Relaxed structures from a DFT study of the P vacancy at the perfect screw dislocation in InP (F-43m)

They can include metastable forms and reference structures, such as a clean host or a free molecule. Learned potentials proposed many of the starting structures, and made any amorphous part.

The defect in the dipole's cell (In288P287, charge -3), relaxed in r2SCAN:
575
Lattice="22.1075 -20.4519 2.0873 21.4886 20.4519 -2.0897 0 0 16.707" pbc="T T T"
In 31.321 10.63 -0.995
P 14.387 9.737 -0.814
P 28.91 9.796 -0.762
In 14.391 7.185 -0.711
P 26.519 6.407 -0.574
P 21.645 9.805 -0.57
In 16.796 10.602 -0.65
In 24.058 10.67 -0.602
P 16.793 13.153 -0.628
In 26.455 14.102 -0.628
P 19.254 6.379 -0.543
In 21.666 7.246 -0.515
P 24.044 13.232 -0.537
In 19.192 14.029 -0.519
In 19.294 3.826 -0.375
P 19.176 16.58 -0.356
In 21.567 17.465 -0.324
In 17.111 0.411 -0.038
In 24.287 0.436 0.001
In 42.386 0.417 -0.002
P 21.479 20.011 -0.02
P 14.776 -0.53 0.053
In 34.835 0.449 0.147
In 6.011 0.496 0.112
P 26.772 -3.788 0.39
In 14.698 -3.073 0.418
In 29.199 -2.883 0.44
P 5.916 3.035 0.419
In 37.418 3.79 0.52
P 12.346 -4.047 0.747
In 8.325 3.851 0.68
P 31.635 -7.223 0.815
In 12.281 -6.569 0.832
P 35.027 3.003 0.806
P 8.33 6.415 0.78
In 32.551 7.182 0.954
P 10.748 9.785 1.002
In 34.066 -6.406 1.144
P 34.081 -3.885 1.09
In 10.747 7.226 1.124
P 32.543 9.761 1.052
P 9.834 -7.255 1.2
In 13.168 10.616 1.243
In 30.282 3.613 1.304
P 30.177 6.254 1.259
In 27.699 10.684 1.334
P 13.235 2.895 1.38
P 15.615 6.347 1.417
P 27.693 13.253 1.422
In 15.564 14.021 1.444
P 11.152 -0.61 1.527
In 18.028 7.21 1.529
In 25.297 7.26 1.504
P 18.014 9.765 1.458
P 25.282 9.826 1.472
In 20.423 10.635 1.52
In 36.443 -3 1.554
In 7.333 -2.878 1.572
In 15.633 3.79 1.585
P 22.881 6.4 1.58
P 20.408 13.19 1.57
In 22.813 14.062 1.57
P 4.936 -3.788 1.65
P 20.51 2.966 1.743
P 27.808 2.969 1.658
In 22.92 3.841 1.737
P 22.781 16.616 1.748
P 36.455 -0.469 1.947
In 13.463 0.388 2.008
In 28.043 0.421 1.997
P 18.217 -0.462 2.115
P 25.564 -0.4 2.101
In 20.618 0.419 2.065
In 38.807 0.388 2.06
In 2.367 0.452 2.091
P 7.232 -0.355 2.178
P 20.806 -17.487 2.418
In 23.199 -16.602 2.419
P 23.13 -3.821 2.388
In 18.286 -3.014 2.386
In 25.547 -2.945 2.435
P 15.884 -3.894 2.531
P 38.682 2.925 2.542
In 4.714 3.879 2.525
P 23.181 -14.045 2.571
In 18.339 -13.238 2.625
In 25.587 -13.174 2.643
In 20.744 -9.811 2.619
P 20.739 -7.252 2.56
In 23.15 -6.376 2.561
P 30.452 -3.758 2.639
P 15.94 -14.092 2.75
P 18.338 -10.677 2.682
P 25.589 -10.616 2.666
P 28.005 -7.181 2.698
In 15.889 -6.453 2.673
In 11.033 -3.019 2.705
In 27.998 -9.732 2.798
P 33.081 -0.466 2.813
P 9.555 3.125 2.841
In 13.476 -9.876 2.905
P 13.484 -7.312 2.934
In 30.43 -6.306 2.854
In 33.776 3.808 2.964
P 33.765 6.379 3.028
In 32.904 -2.961 3.132
In 9.481 0.589 3.095
In 31.326 10.655 3.168
P 35.269 -7.291 3.277
In 8.621 -6.335 3.328
P 11.986 6.353 3.266
In 28.948 7.208 3.336
In 11.991 3.784 3.392
P 14.378 9.773 3.376
P 28.917 9.792 3.377
P 8.658 -3.758 3.523
P 31.391 2.955 3.545
In 14.395 7.214 3.475
In 16.794 10.62 3.532
In 26.454 14.091 3.538
P 19.247 6.358 3.635
P 26.519 6.402 3.575
P 21.645 9.791 3.607
In 24.057 10.659 3.569
P 16.776 13.174 3.554
P 24.045 13.219 3.636
P 37.661 -3.884 3.658
P 16.86 2.925 3.723
In 26.56 3.837 3.719
In 21.659 7.232 3.66
In 19.183 14.036 3.664
In 3.691 -2.952 3.786
In 40.05 -3.016 3.83
P 24.14 2.991 3.833
In 19.275 3.801 3.802
P 19.15 16.589 3.831
In 21.548 17.466 3.864
P 40.001 -0.471 4.145
In 35.148 0.289 4.077
In 16.907 0.387 4.139
In 24.254 0.441 4.113
P 3.527 -0.416 4.172
P 21.852 -0.441 4.15
In 42.379 0.411 4.192
P 21.458 20.011 4.189
P 14.464 -0.484 4.253
P 29.103 -0.387 4.278
In 5.899 0.457 4.254
P 24.423 -17.451 4.49
In 19.577 -16.644 4.54
P 19.503 -3.87 4.48
In 21.908 -2.989 4.451
In 31.517 0.478 4.466
In 19.521 -6.425 4.645
P 26.765 -3.789 4.569
In 14.632 -3.032 4.59
P 5.943 3.021 4.599
P 19.562 -14.082 4.696
P 26.805 -14.017 4.738
In 21.963 -13.209 4.669
P 21.96 -10.649 4.71
In 24.37 -9.775 4.743
P 17.116 -7.298 4.746
P 24.365 -7.219 4.669
In 29.199 -2.932 4.67
In 37.392 3.734 4.676
In 17.115 -9.858 4.785
In 26.781 -6.341 4.757
In 14.701 -13.286 4.873
In 29.212 -13.156 4.92
P 29.214 -10.603 4.906
P 12.191 -3.777 4.894
P 35.015 2.823 4.919
In 8.325 3.971 4.9
P 14.711 -10.723 4.954
P 31.627 -7.219 5
In 12.225 -6.375 4.998
P 8.319 6.503 4.969
In 31.635 -9.771 5.131
In 32.535 7.245 5.141
P 10.748 9.81 5.179
P 32.538 9.811 5.232
In 34.048 -6.405 5.327
P 34.043 -3.869 5.312
In 10.757 7.251 5.296
P 9.827 -7.222 5.374
In 13.155 10.668 5.43
P 30.113 6.456 5.462
In 27.695 10.669 5.485
P 13.222 2.831 5.592
In 30.109 3.901 5.564
P 15.612 6.324 5.591
P 18.016 9.759 5.629
P 25.282 9.813 5.64
P 27.681 13.234 5.59
In 15.553 14.029 5.636
In 7.356 -2.922 5.722
In 18.026 7.199 5.706
In 25.302 7.249 5.668
In 20.427 10.63 5.696
P 20.414 13.188 5.742
In 22.822 14.061 5.743
P 4.946 -3.805 5.82
In 36.433 -3.047 5.751
P 27.712 3.016 5.847
In 15.624 3.759 5.775
P 22.886 6.392 5.75
P 20.513 2.962 5.912
In 22.923 3.835 5.907
P 22.792 16.618 5.917
In 9.459 0.554 6.05
P 18.214 -0.476 6.205
P 36.385 -0.517 6.158
In 20.608 0.414 6.19
In 27.747 0.468 6.222
P 7.117 -0.414 6.307
P 25.36 -0.417 6.269
In 2.357 0.449 6.311
In 38.757 0.363 6.255
In 13.366 0.35 6.442
In 18.27 -3.022 6.54
P 20.809 -17.491 6.598
In 23.201 -16.609 6.597
P 23.11 -3.837 6.57
In 25.524 -2.956 6.615
P 23.187 -14.051 6.748
P 20.727 -7.266 6.744
In 23.138 -6.391 6.742
P 15.871 -3.904 6.66
P 38.662 2.905 6.709
In 4.71 3.876 6.679
In 18.32 -13.266 6.802
In 25.591 -13.173 6.824
P 25.588 -10.618 6.844
In 20.733 -9.826 6.8
In 15.887 -6.46 6.831
P 30.405 -3.782 6.846
P 15.918 -14.14 6.93
P 18.325 -10.699 6.865
P 27.995 -7.196 6.879
P 32.778 -0.331 6.939
In 13.475 -9.859 7.042
In 28.002 -9.75 6.975
P 13.474 -7.298 7.03
In 30.418 -6.333 7.049
P 9.546 2.992 6.969
In 11.041 -3.126 7.137
In 33.705 3.77 7.066
P 33.755 6.353 7.171
In 32.794 -2.865 7.287
P 11.973 6.35 7.433
In 31.317 10.657 7.361
P 35.236 -7.224 7.486
In 8.603 -6.357 7.515
In 11.946 3.785 7.541
P 14.381 9.762 7.529
P 11.157 -0.608 7.619
P 31.291 3.028 7.632
In 14.39 7.203 7.638
In 28.888 7.311 7.556
P 28.891 9.863 7.573
P 8.612 -3.795 7.733
In 16.795 10.612 7.702
In 24.071 10.66 7.744
P 16.78 13.165 7.725
In 26.466 14.091 7.714
P 19.267 6.37 7.811
P 26.493 6.424 7.77
In 21.68 7.234 7.838
P 21.659 9.793 7.782
P 24.055 13.221 7.811
In 19.185 14.031 7.835
P 37.617 -3.877 7.877
P 16.903 2.933 7.904
In 26.522 3.862 7.941
In 40.017 -3.019 8.021
In 3.704 -2.945 7.954
P 24.111 2.996 8.029
In 19.306 3.817 7.982
P 19.149 16.583 8
In 21.548 17.458 8.03
In 34.983 0.38 8.177
P 21.754 -0.442 8.34
P 28.858 -0.421 8.343
In 17.126 0.405 8.315
In 24.148 0.446 8.32
P 21.442 20.002 8.341
P 14.786 -0.528 8.406
P 39.916 -0.477 8.36
P 3.608 -0.406 8.356
In 42.307 0.402 8.382
In 6.008 0.494 8.469
In 21.873 -2.99 8.622
P 24.417 -17.452 8.673
In 19.563 -16.658 8.712
P 19.467 -3.869 8.652
In 31.19 0.586 8.653
In 21.955 -13.223 8.841
P 24.352 -7.236 8.848
In 19.501 -6.426 8.821
P 26.724 -3.814 8.751
In 14.702 -3.07 8.771
P 5.915 3.033 8.776
In 37.379 3.738 8.831
P 19.552 -14.098 8.869
P 26.807 -14.019 8.919
P 21.953 -10.664 8.886
In 24.362 -9.79 8.922
P 17.092 -7.294 8.924
In 26.765 -6.361 8.94
In 29.135 -2.922 8.853
In 14.683 -13.273 9.038
In 17.097 -9.858 8.961
P 34.975 2.867 9.042
In 8.324 3.85 9.033
In 29.209 -13.138 9.132
P 14.682 -10.698 9.123
P 29.215 -10.587 9.099
P 12.349 -4.04 9.1
P 8.331 6.415 9.133
P 31.625 -7.202 9.192
In 12.283 -6.559 9.186
In 31.641 -9.761 9.319
In 32.553 7.229 9.311
P 10.749 9.783 9.352
P 32.549 9.8 9.408
In 34.002 -6.265 9.523
In 10.749 7.224 9.475
P 9.834 -7.233 9.554
P 33.923 -3.677 9.556
P 30.106 6.53 9.632
In 13.157 10.653 9.576
P 13.242 2.894 9.732
In 30.126 3.993 9.711
In 27.695 10.7 9.701
P 15.624 6.343 9.756
P 18.022 9.762 9.801
P 25.283 9.831 9.832
P 27.695 13.266 9.78
In 15.546 14.038 9.793
In 7.339 -2.881 9.921
P 11.162 -0.608 9.882
In 15.642 3.786 9.935
P 22.888 6.397 9.944
In 18.037 7.206 9.879
In 25.3 7.267 9.872
In 20.432 10.628 9.868
P 20.417 13.184 9.912
In 22.823 14.054 9.916
P 4.946 -3.798 9.995
In 36.365 -2.981 9.953
P 27.747 3.013 10.017
P 20.516 2.963 10.11
In 22.926 3.837 10.118
P 22.789 16.608 10.086
P 36.166 -0.452 10.351
P 25.307 -0.422 10.447
In 2.338 0.441 10.447
In 13.474 0.388 10.363
In 20.62 0.418 10.448
In 27.688 0.442 10.407
P 18.218 -0.464 10.481
P 7.241 -0.358 10.526
In 38.605 0.371 10.454
P 23.077 -3.847 10.736
In 18.287 -3.016 10.743
P 20.79 -17.498 10.776
In 23.188 -16.614 10.777
In 25.479 -2.96 10.787
P 23.173 -14.056 10.926
P 20.716 -7.275 10.913
In 23.124 -6.398 10.914
P 15.885 -3.891 10.885
P 38.624 2.918 10.884
In 4.702 3.867 10.88
In 18.315 -13.273 10.974
In 25.58 -13.182 11
P 18.319 -10.707 11.032
P 25.584 -10.623 11.023
In 20.726 -9.834 10.972
In 15.893 -6.449 11.027
P 30.425 -3.748 11.013
P 15.908 -14.139 11.088
P 27.994 -7.185 11.061
In 11.039 -3.015 11.061
In 27.994 -9.738 11.161
In 30.415 -6.304 11.237
P 9.556 3.123 11.193
In 13.484 -9.859 11.258
P 13.488 -7.299 11.288
In 33.779 3.778 11.253
P 33.783 6.358 11.346
In 9.487 0.588 11.445
In 31.259 0.633 11.432
In 31.333 10.669 11.535
P 35.241 -7.241 11.609
P 11.987 6.348 11.615
In 8.625 -6.326 11.687
In 11.992 3.78 11.742
P 14.383 9.763 11.691
In 32.796 -2.871 11.766
P 31.344 3.17 11.761
In 14.398 7.207 11.808
In 28.92 7.29 11.783
P 28.91 9.855 11.77
P 8.663 -3.75 11.879
In 16.795 10.618 11.87
In 24.06 10.66 11.932
P 16.785 13.171 11.882
In 26.457 14.087 11.902
P 37.616 -3.868 12.023
P 19.251 6.358 11.991
P 26.513 6.424 11.957
In 21.665 7.231 12.022
P 21.648 9.791 11.963
P 24.047 13.22 11.992
In 19.19 14.038 12
In 3.7 -2.964 12.13
P 16.866 2.925 12.079
In 26.574 3.857 12.116
In 40.014 -3.006 12.183
P 24.156 2.996 12.221
In 19.282 3.8 12.168
P 19.166 16.589 12.154
In 21.561 17.465 12.198
P 39.903 -0.465 12.499
P 3.534 -0.427 12.509
P 21.852 -0.436 12.55
P 29.026 -0.343 12.454
In 16.918 0.388 12.506
In 42.304 0.401 12.536
P 21.471 20.013 12.495
P 14.473 -0.481 12.612
In 24.254 0.449 12.572
In 5.903 0.451 12.598
In 35.088 0.313 12.663
P 24.41 -17.463 12.848
P 19.5 -3.871 12.84
In 21.903 -2.987 12.818
In 19.538 -16.666 12.886
P 26.707 -3.794 12.906
In 14.639 -3.029 12.948
P 5.94 3.012 12.95
P 19.539 -14.102 13.048
In 21.944 -13.225 13.021
P 24.346 -7.23 13.02
In 19.52 -6.427 13.001
In 29.113 -2.881 12.98
P 32.757 -0.594 12.988
In 37.398 3.752 13.04
P 26.796 -14.03 13.093
P 21.945 -10.664 13.062
In 17.117 -9.861 13.138
In 24.354 -9.787 13.096
P 17.116 -7.301 13.1
In 26.758 -6.344 13.113
In 14.708 -13.286 13.218
In 29.205 -13.171 13.273
P 14.714 -10.724 13.302
P 29.207 -10.62 13.262
P 12.196 -3.771 13.251
P 35.017 2.871 13.253
In 8.322 3.962 13.253
P 8.314 6.492 13.322
P 31.633 -7.249 13.353
In 12.23 -6.369 13.355
In 31.631 -9.794 13.484
In 32.56 7.212 13.488
P 10.75 9.789 13.531
In 10.753 7.235 13.649
P 32.55 9.786 13.579
P 9.832 -7.21 13.735
In 34.055 -6.437 13.721
P 34.034 -3.924 13.792
P 30.148 6.41 13.829
In 13.176 10.596 13.771
P 13.218 2.831 13.945
P 15.607 6.325 13.936
In 27.693 10.675 13.888
In 30.218 3.833 13.965
P 18.011 9.761 13.975
P 25.278 9.821 14.011
In 20.421 10.635 14.045
P 27.677 13.24 13.966
In 15.578 14.006 13.978
In 36.41 -3.025 14.146
In 7.358 -2.924 14.077
In 15.62 3.76 14.124
P 22.887 6.398 14.12
In 18.02 7.203 14.054
In 25.303 7.257 14.052
P 20.412 13.193 14.088
In 22.82 14.066 14.095
P 4.948 -3.808 14.174
P 27.792 3.009 14.209
P 20.523 2.966 14.281
In 22.937 3.839 14.287
P 22.795 16.624 14.263
In 9.458 0.551 14.4
P 18.228 -0.47 14.579
In 2.368 0.448 14.64
In 20.627 0.418 14.59
In 28.009 0.462 14.639
P 36.334 -0.538 14.696
P 7.116 -0.415 14.656
P 25.539 -0.384 14.66
In 38.689 0.345 14.664
In 13.36 0.35 14.795
P 20.773 -17.501 14.949
In 23.172 -16.626 14.948
P 23.124 -3.822 14.929
In 18.277 -3.017 14.903
P 15.878 -3.903 15.018
In 25.538 -2.931 14.981
In 4.706 3.871 15.028
P 23.167 -14.068 15.099
P 20.734 -7.259 15.099
In 23.144 -6.378 15.098
P 30.317 -3.867 15.109
P 38.642 2.906 15.083
In 18.322 -13.26 15.16
In 25.572 -13.194 15.176
P 18.328 -10.694 15.22
P 25.564 -10.642 15.195
In 20.735 -9.82 15.155
P 27.958 -7.242 15.222
In 15.891 -6.46 15.187
P 15.92 -14.126 15.285
In 27.976 -9.785 15.328
P 9.543 2.987 15.323
In 13.481 -9.864 15.396
P 13.478 -7.301 15.384
In 30.375 -6.381 15.378
In 11.039 -3.128 15.493
In 33.769 3.742 15.451
P 33.775 6.333 15.526
In 32.674 -2.886 15.737
P 35.29 -7.321 15.816
P 11.969 6.345 15.79
In 8.602 -6.357 15.878
In 32.183 -0.082 15.888
P 31.465 2.679 15.859
In 11.941 3.782 15.895
In 28.947 7.222 15.95
P 11.152 -0.61 15.972
P 8.609 -3.795 16.093
P 37.687 -3.908 16.201
In 3.707 -2.941 16.305
P 16.892 2.94 16.257
In 26.577 3.841 16.285
In 40.065 -3.023 16.358
P 24.156 2.988 16.391
P 40.027 -0.479 16.665
P 3.612 -0.401 16.696
P 21.852 -0.423 16.712
P 29.41 -0.359 16.689
P 24.413 -17.455 17.018
P 19.49 -3.856 17.012
In 21.901 -2.975 16.987
In 19.543 -16.662 17.073
P 19.553 -14.096 17.227
In 21.954 -13.219 17.195
P 21.958 -10.658 17.24
P 24.366 -7.221 17.2
In 19.513 -6.415 17.177
P 26.802 -14.025 17.269
In 17.103 -9.85 17.317
In 24.366 -9.779 17.274
P 17.102 -7.285 17.279
In 26.783 -6.34 17.282
In 14.693 -13.271 17.403
P 29.21 -10.601 17.448
In 29.205 -13.148 17.484
P 14.689 -10.695 17.478
In 31.637 -9.773 17.665
